Calculated properties

DFT-r2SCAN run on Mg5 Sn3 Sr1 (Cmcm, No. 63) finished: CIELAB lightness = 81, color coordinate a* = 1, b* = -3, C* value in CIELAB color space = 3